## BaLa2O5Pt [P4/mbm], antisite Ba on the La sublattice, in the growth that favours it most
r2SCAN with HSE06 band edges results
remark: further charges may be stable
formation energy at the VBM for charge state 0: 0.60 eV
formation energy at the VBM for charge state -1: 1.19 eV

## MoO12Sc6 [R-3], Sc interstitial, in the growth that favours it most
r2SCAN with HSE06 band edges results
remark: further charges may be stable
formation energy at the VBM for charge state +1: 0.99 eV

## alpha-As2Te3, antisite Te on the As sublattice, site 4i at 0.12 0 0.44, in the growth that favours it most
r2SCAN+rVV10 with HSE06 band edges results
remark: further charges may be stable
formation energy at the VBM for charge state +1: 0.06 eV

## cubic O3Sc2, Al dopant on a Sc site, site 8a at 0 0 0, in the growth that favours it most
r2SCAN with HSE06 band edges results
formation energy at the VBM for charge state +2: -0.07 eV
formation energy at the VBM for charge state +1: -0.02 eV
formation energy at the VBM for charge state 0: 0.65 eV

## ζ-Nb2O5, F dopant on an O site, site 8f at 0.11 0.45 0.97, in the growth that favours it most
r2SCAN with HSE06 band edges results
remark: further charges may be stable
formation energy at the VBM for charge state +1: -3.27 eV
formation energy at the VBM for charge state 0: 0.39 eV

## w-BN [P63mc], Ge on B's site, in the growth that favours it most
r2SCAN with HSE06 band edges results
formation energy at the VBM for charge state +1: 1.85 eV

## BN3Sr3 [P4/mmm], S dopant on a N site, site 1c at 0.5 0.5 0, in the growth that favours it most
r2SCAN with HSE06 band edges results
remark: further charges may be stable
formation energy at the VBM for charge state +1: 0.05 eV

## columbite-type MgNb2O6, O interstitial, in the growth that favours it most
r2SCAN with HSE06 band edges results
formation energy at the VBM for charge state +3: -0.38 eV